DFT results

formula; symmetry; method; result
Sr2MgIr2; Immm, orthorhombic; r2SCAN; "nearest neighbours (Ir–Ir) 2.55 Å; nearest neighbours (Mg–Ir) 2.71 Å; nearest neighbours (Sr–Ir) 3.20 Å"
Ba2HfZrN4; P4mm, tetragonal; r2SCAN; "hole mass (in the ab plane) 0.47 m_e; hole mass (along c) 4.2 m_e"
Ba2AgGe2Si; Fmmm; r2SCAN; "absorption of a small sphere in water (400 to 700 nm) 13 μm²/μm³; absorption of a small sphere in water (700 to 1350 nm) 5.3 μm²/μm³"
KLiYF5; P21/c; r2SCAN; "hole mass (along [10−1]) 2.1 m_e; hole mass (along [101]) 40 m_e"
FeV2Te4; C2/m; HSE06; calculated band gap 0.00 eV
LiTl4F5; I4/m; r²SCAN with spin–orbit coupling; "valence spin splitting 0.00 meV; valence spin splitting coefficient α 0.00 eV Å; conduction spin splitting 0.00 meV; conduction spin splitting coefficient α 0.00 eV Å"
TlTbIn2Cl6; R3, rhombohedral; r²SCAN+rVV10; distance to the next valence band 0.30 eV
MgFeIr4Ga2; P4/mmm, tetragonal; r2SCAN; "shear modulus 113 GPa; Young's modulus 292 GPa; Poisson ratio 0.29; density 14.8 g/cm³; hydrostatic bulk modulus 231 GPa; universal anisotropy index 0.16"
Na2NiPdF8; Cmmm, orthorhombic; r²SCAN+U; "field gradient Vzz (Na) 1.17 ×10²¹ V/m²; field gradient's asymmetry (Na) 0.59; quadrupole coupling size (Na) 2.95 MHz; highest NQR line (Na) 1.56 MHz; field gradient Vzz (Ni) -14.8 ×10²¹ V/m²; field gradient's asymmetry (Ni) 0.05"
AgXeF9; I4/m, tetragonal; r²SCAN+rVV10; formation energy -0.94 eV/atom
Co3RhPt4; Pmma, orthorhombic; r2SCAN; "mean Bader basin volume (Co) 10.1 Å³; mean Bader basin volume (Rh) 13.6 Å³; mean Bader basin volume (Pt) 16.6 Å³"
Zr2PdPtSn2; Pm, monoclinic; r2SCAN; formation energy -1.01 eV/atom
HfPd2Cu; P4/mmm; r2SCAN; "field gradient Vzz (Hf) 11.8 ×10²¹ V/m²; field gradient's asymmetry (Hf) 0.00; quadrupole coupling size (Hf) 959 MHz; highest NQR line (Hf) 206 MHz; field gradient Vzz (Pd) -5.66 ×10²¹ V/m²; field gradient's asymmetry (Pd) 0.00"
C5H9NO2PbS; P21, monoclinic; r²SCAN+rVV10; "shear modulus 10.4 GPa; Young's modulus 26.7 GPa; Poisson ratio 0.28; density 3.20 g/cm³; hydrostatic bulk modulus 20.5 GPa; universal anisotropy index 0.55"
Na3BaYb2BiSb2; Amm2, orthorhombic; HSE06; calculated band gap 1.00 eV
Ni15GeSi4; P4/mmm, tetragonal; r2SCAN; volume 10.5 Å³/atom
Sr2Sc2Si2O; I4/mmm, tetragonal; r2SCAN; "sunlight absorbed by an opaque piece 59 %; daylight through a 10 nm film 38 %; width of hyperbolic range 0.00 eV; mean interband ε2 from 800 to 2500 nm 14"
La6FeGe2S14; P3, trigonal; r2SCAN; "effective density of valence states at 300 K 2.4e+20 per cm³; distance to the next valence band of its spin 0.99 eV; distance to the valence top of the other spin 0.67 eV"
Ba2Cu5Ga4; Fmmm, orthorhombic; r2SCAN; "electrons per atom (filled shells, Ba 5p) 5.9; band centre from the Fermi level (filled shells, Ba 5p) -13.72 eV; electrons per atom (filled shells, Cu 3d) 9.7; band centre from the Fermi level (filled shells, Cu 3d) -3.22 eV; electrons per atom (filled shells, Ga 4s) 1.4; band centre from the Fermi level (filled shells, Ga 4s) -6.31 eV"
KCdPuBr6; P-31c, trigonal; HSE06; calculated least direct gap 3.50 eV
C2H6ClCuSe; P21/c, monoclinic; r²SCAN+rVV10; elastic constant (C46) -1.0 GPa
Ca2CoIrO6; P21/c, monoclinic; r²SCAN+U; elastic constant (C46) 2.0 GPa
TlTcHBr6; P1, triclinic; r²SCAN+rVV10 shifted to the HSE06 gap; "refractive index at long wavelengths 2.22; electronic permittivity 4.92; refractive index at 589 nm 2.45; birefringence at long wavelengths 0.186; birefringence at 589 nm 0.269; onset of direct absorption at 1 per μm 2.37 eV"
VFeCoIr; Pmmm; r2SCAN; "electrons per atom (filled shells, V 3d) 3.9; band centre from the Fermi level (filled shells, V 3d) -2.53 eV; electrons per atom (filled shells, Fe 3d) 6.7; band centre from the Fermi level (filled shells, Fe 3d) -3.01 eV; electrons per atom (filled shells, Co 3d) 7.8; band centre from the Fermi level (filled shells, Co 3d) -2.39 eV"